With HSE06+rVV10 on r2SCAN+rVV10 geometries, we obtain for one vanadium atom on free-standing monolayer 1H-MoSe2 with oxygen in place of one selenium of the upper face (remark: the same calculation in r2SCAN+rVV10 missed its lab check) an energy at the penetration transition state, referenced to the free atom of 0.09 eV and a transition-state energy for passing through the sheet, relative to an adatom on the pristine sheet of 1.69 eV.